Calculated properties

formula  symmetry  theory  remark  εs
NaLiTe  P42/mmc  DFT (PBEsol)  -  11
RbMg4SbBi2  P4/mmm  DFT-LDA  doubtful  19